| Compound | Symmetry | Case | Method | Remark | Result |
|---|---|---|---|---|---|
| the gas-phase dissociation GaF3(C2H4) → GaF2(C2H4) + F | - | - | PBE0-D3(BJ)//ωB97X-D3(BJ) | not checked against measurements | dissociation energy at 0 K 4.98 eV |
| As-substituted 3C-SiC (F-43m) at a doping level of 1.8×10²¹ atoms/cm³ (3.7% of C lattice positions) | - | periodic charge-neutral doping, pristine r2SCAN lattice constants, SOC not included | TASK on r2SCAN geometries | not checked against measurements | M_rms·V_cell for dopant scattering of electrons (q = 0.96 Å⁻¹, states 0.89 eV from Ec) 80 eV Å³ |
| N on O's site in a stack of amorphous ZrO2 between TiN(001) electrodes with 5.2 more O per nm² | - | 2.0 Å from the outermost electrode layer at interface 1, site with 1 Ti + 2 Zr nearest neighbours, areal density 8.6×10¹³ cm⁻² | DFT (PBEsol) | one site in one model | Bader electrons gained by the electrode from the defect -0.19; Q_Bader(N) -1.38 e |
| CSi | P63mc, hexagonal | (0001) face, 4H polytype, 20.1 Å slab, relaxed in the 1×1 cell, cut between atomic planes 1.89 Å apart, with Si outermost on one side and C on the other, on the side cut with C outermost, for the C atom 2.37 Å below the outermost atom | r2SCAN meta-GGA | may depend on the slab's thickness | out-of-plane displacement Δz from the bulk site (positive outward) -0.01 Å; magnitude of the lateral shift from the unrelaxed bulk position 0.00 Å; Bader charge -2.68 e; nearest C–Si separation 1.879 Å; atomic magnetic moment 0.10 μB |
| gas-phase ion-pair formation e⁻ + MgH(tBu) → MgH⁻ + tBu⁺ + e⁻ | - | - | ωB97M-V//ωB97X-D3(BJ) | not checked against measurements | thermochemical onset at 0 K 7.86 eV |
| Si | - | F-Au pair (F_i–Au_Si), charge +2, Cs but nearly C3v symmetry, local vibrational mode: the only one, mainly a stretch of Si-F | HSE06 at r2SCAN's lattice | - | harmonic frequency calculated in the 64-atom host supercell with one k-point 818 cm⁻¹ |
| bare Co(0001) | - | C atom (in C4H4S; bonded to H, C and S, and to Co of the surface) of reacted thiophene (rearranged), coverage 1.19 per nm² | PBEsol ΔSCF on r2SCAN+rVV10 geometries | not checked against measurements; other products may be lower | core-level C 1s binding-energy shift (relative to C bonded to H, C and S in gaseous thiophene, after adding the adsorbate-free surface's work function) -1.42 eV |
| amorphous In-Ga-Zn-O (In:Ga:Zn = 1:3:2) | - | O atom (bonded to 1 In and 3 Zn; 3.43 Å from the defect) at an O vacancy (charge 0; the missing O was bonded to 2 In and 1 Ga; nearest metals In at 1.6 Å, Ga at 1.9 Å, In at 2.0 Å, Ga at 3.2 Å and Ga at 3.2 Å) | LAK on r2SCAN geometries | such values missed their lab check; a learned potential made the glass | C_Q (e²qQ/h) of ¹⁷O -2.62 MHz |
| gas-phase dissociation HtBu-amd → CH3C(NH)NC(CH3)3 + tBu | - | parent molecule: N,N'-di-tert-butylacetamidine | B2GP-PLYP-D3(BJ)//ωB97X-D3(BJ) | not checked against measurements | dissociation energy at 0 K 3.33 eV |
| pair of neutral C and P atoms in vacuum | - | lowest state found, referenced to the free atoms | scalar-relativistic r2SCAN | not checked against measurements | pair interaction energy at an interatomic distance of 0.07 Å 11622.8 eV; pair interaction energy at an interatomic distance of 0.1 Å 6894.2 eV; pair interaction energy at an interatomic distance of 0.125 Å 4847.3 eV; pair interaction energy at an interatomic distance of 0.15 Å 3588.3 eV; pair interaction energy at an interatomic distance of 0.2 Å 2182.1 eV; pair interaction energy at an interatomic distance of 0.25 Å 1431.2 eV |
| non-crystalline Si3N4 functionalized with NH2 at 4.3 groups/nm² and NH at 4.3 groups/nm² | - | F atom (in C5HF6O2, which has no bond to the surface; bonded to C; one of 6 alike) of reacted hexafluoroacetylacetone (enol) (split into C5HF6O2 (with no bond to the surface) and H (on N)), at a coverage of 0.86/nm² | r2SCAN+rVV10 | one small patch, and a learned potential made the glass; the surface is metastable, as it has a lower form; other products may be lower | r(F-C) 1.34 Å; height relative to the topmost heavy atom of the surface before adsorption 3.4 Å |
| gaseous CrMe | - | name: methylchromium | ωB97M-V//ωB97X-D3(BJ) | - | Cr 4s component of the MO emptied upon vertical ionization 56 %; Cr 3d component of the MO emptied upon vertical ionization 32 %; C 2p component of the MO emptied upon vertical ionization 8 %; r_rms of the orbital vacated on vertical ionisation 1.6 Å |
| formation of ScCl* and Cl* from adsorbed ScCl2 on (010)-oriented ScSi with Sc/Si surface termination (Miller indices for c < a < b) | - | - | RPBE//rev-vdW-DF2 | this method puts whole depositions too far uphill; the program warned about an electronic state | energy change of the surface reaction, each species adsorbed on its own 0.77 eV |
| H adatom on Ir(111) precovered with 5.8 I atoms per nm² | - | supercell area of 1.03 nm² | rev-vdW-DF2 | - | net Bader charge of the adsorbate -0.09 e; adsorption-induced work function shift Δφ 0.01 eV; highest harmonic wavenumber of the adsorbate 2095 cm⁻¹ |
| zirconium boride ZrB2 | P6/mmm, hexagonal | one H atom captured by the Zr monovacancy, H coordination: 1 B, incl. E_f(V_Zr) vs. elemental Zr, H source: H2 gas | PBEsol on rescaled r2SCAN geometries | not checked against measurements | solution energy E_sol excluding zero-point energy 5.69 eV; impurity solution energy after r2SCAN zero-point correction 5.79 eV |
| layered hexagonal (held flat) Al0.75Sc0.25N with Y on 16.7% of the cation sites | - | stress-free, one quasi-random Al28Sc12Y8N48 cell | DFT (PBEsol) | not checked against measurements | lattice parameter a 3.513 Å; lattice parameter c 4.417 Å |
| the aqueous cleavage of the Si-N bond of Si(NHSiH3)2(NH2)-NHSiH3 (a cluster model of silicon nitride) by H3PO4 | - | 3 further explicit waters, etchant at 1 mol/L, associative path | r2SCAN-D4/SMD//B3LYP-D4 | this method missed its lab check | free energy of the product complex with respect to the isolated reactants at 25 °C -63.4 kJ mol⁻¹ |
| amorphous In-Ga-Zn-O (In:Ga:Zn = 4:2:3) | - | O atom (bonded to 2 In and 2 Ga; 3.34 Å from the defect) at interstitial H (charge +1; as a hydroxyl; nearest metals Zn at 2.3 Å, Zn at 2.4 Å, In at 2.7 Å, In at 2.8 Å and Ga at 2.9 Å) | LAK on r2SCAN geometries | such values missed their lab check; a learned potential made the glass; the structure isn't a minimum in HSE06; includes a lasting rearrangement of the glass | C_Q (e²qQ/h) of ¹⁷O -1.94 MHz |
| amorphous InGaO_x (In/Ga = 1/1) | - | In atom (bonded to 6 O; 3.06 Å from the defect) at interstitial H (charge -1; as H on metal; nearest metals Ga at 1.5 Å, In at 1.9 Å, In at 3.1 Å, Ga at 3.2 Å and Ga at 3.2 Å) | r2SCAN meta-GGA | not checked against measurements; a learned potential made the glass; usually not the lowest form at this charge; without the cell's charged background, about 0.2 eV higher per unit of positive charge; with the core hole its sign may differ | In 1s binding energy shift in the initial-state approximation, relative to the In mean in the pristine film -0.52 eV; In 1s BE shift (initial state only, same atom, defective minus pristine) -0.65 eV |
| vapor-phase reaction between Ni(dmap)2 and a free H atom that yields Ni(CH3N(CH3)CHCH(CH3)O)(dmap) and H2 | - | dmap: 1-dimethylamino-2-propoxide | transition-state theory with Eckart tunneling on PW6B95-D3(BJ)//ωB97X-D3(BJ) | not checked against measurements; spin-contaminated | log10 of the bimolecular rate constant in cm³/(molecule·s) at 100 °C (high-pressure limit) -12.9; log10 of the bimolecular rate constant in cm³/(molecule·s) at 200 °C (high-pressure limit) -12.4; log10 of the bimolecular rate constant in cm³/(molecule·s) at 300 °C (high-pressure limit) -12.0; log10 of the bimolecular rate constant in cm³/(molecule·s) at 400 °C (high-pressure limit) -11.7 |
| gas-phase reaction VO(OiPr)3 + NH3 → VO(NH2)(OiPr)2 + iPrOH | - | - | PBE0-D3(BJ) | - | modulus of the imaginary harmonic frequency of the transition structure 565 cm⁻¹; dTS(N-H), breaking bond 1.419 Å; dTS(V-O), breaking bond 2.074 Å; O-H distance of the forming bond at the TS 1.089 Å; V-N distance of the forming bond at the TS 2.058 Å |
| N3≡Ga• dangling bond near the SiO2/GaN polar-face interfaces | - | 0.7 Å into the GaN from interface 1, the Ga face, (0001), of GaN against SiO2, total charge 0, reaction: Ga• + H2O → Ga-OH + H | HISS + transition-state theory with a kT/h prefactor | one path at one site in one model; the dangling bond's spin starts on another atom; the released atom ends up bonded, not free; more than one step, with one saddle converged; not checked against measurements | common logarithm of the forward rate coefficient in s⁻¹, with zero-point correction, at 125 °C -10.4; common logarithm of the forward rate coefficient in s⁻¹, with zero-point correction, at 400 °C -0.7 |
| a 4-atom Ag cluster on bare TiN(111), ending in Ti | - | unreacted with the surface | r2SCAN+rVV10 | this method missed its lab check; a larger cell may hold a lower, longer shape; the program warned about an electronic state; the slab's magnetism may be an artefact | energy of the heaped or upright form less the flat-lying form 1.25 eV |
| pair of neutral V and Pd atoms in vacuum | - | lowest state found, referenced to the free atoms | scalar-relativistic r2SCAN | not checked against measurements; r2SCAN's free V atom has a configuration that isn't the lowest in CCSD(T) | pair interaction energy at an interatomic distance of 1.5 Å 7.180 eV; pair interaction energy at an interatomic distance of 1.6 Å 3.299 eV; pair interaction energy at an interatomic distance of 1.8 Å -0.632 eV; pair interaction energy at an interatomic distance of 2 Å -2.146 eV |
| SiClF(ads) → SiCl(ads) + F(ads) on NiSi(111) with mixed Ni/Si termination | - | - | rev-vdW-DF2 | this method missed its lab check; the surface itself rearranges | activation energy (Ea) relative to the adsorbed reactant state 0.44 eV |
| gas-phase reaction Al(dmap)Cl2 → Al(CH3)Cl2 + CH3N(CH3)CH2CHO | - | dmap: 1-dimethylamino-2-propoxide | ωB97M-V//PBE0-D3(BJ) in PySCF | not checked against measurements | reaction enthalpy at 298 K 300.6 kJ mol⁻¹ |
| vacant O site near the junction of Si4O5N2 with the (001) surface of Si | - | 0.8 Å into the amorphous Si4O5N2 from interface 1, total charge 0, reaction: among the atoms of Si-Si + H2, a step that breaks H-H and forms Si-H and Si-H | r2SCAN+rVV10 | one path at one site in one model; a more direct path may be much lower; not checked against measurements | ETS relative to neutral site + H2(g) 1.00 eV |
| 4-atom Co nucleus on an Al(111) substrate | - | most stable structure located, not reacted with the substrate | r2SCAN+rVV10 | this method missed its lab check; a larger cell may hold a lower, longer shape; rests on an intact structure that is metastable against reacting with the surface; the reference is hcp Co, though this method puts fcc lower | E/atom above the bulk metal 1.05 eV |
| polar orthorhombic (Pca21) ZrO2 | - | clamped to the polar phase's (001) plane at 0% biaxial strain, in its own lowest orientation | r2SCAN+rVV10 | not checked against measurements | total energy relative to the ferroelectric orthorhombic (Pca2_1) film 0.0 meV per formula unit |
| gas-phase reaction Ti(C5Me5)H(OMe)2 → Ti(C5Me5)(OMe) + MeOH | - | - | transition-state theory on ωB97M-V//PBE0-D3(BJ) | not checked against measurements; the saddle lies below the separated products; the program warned about an electronic state; the products need a change of spin | log10 k∞ (s⁻¹) at 200 °C -11.5; log10 k∞ (s⁻¹) at 300 °C -7.1; log10 k∞ (s⁻¹) at 400 °C -4.0 |
| reaction Ru(EtCp)(dmpd)* → Ru(cyclo[C(CHCH3)CHCHCHCH])(dmpd)* + H* on Ru(10-11) | - | dmpd: 2,4-dimethylpentadienyl | r2SCAN+rVV10//rev-vdW-DF2 | the same calculation in rev-vdW-DF2 missed its lab check | activation energy (Ea) relative to the adsorbed reactant state 0.36 eV; apparent activation energy relative to the gas-phase reactant -1.93 eV |
| gas-phase DEA reaction ReBr4 + e⁻ → ReBr3⁻ + Br | - | - | PBE0-D3(BJ)//ωB97X-D3(BJ) | not checked against measurements | thermochemical onset at 0 K 0.25 eV |